| compound | symmetry | functional | ΔE_mix vs. P-62m SrCaSn and P-62m SrCaSi [meV per atom] |
|---|---|---|---|
| Sr3Ca3Sn2Si | P-62c, #190 | GAM | 4.694 |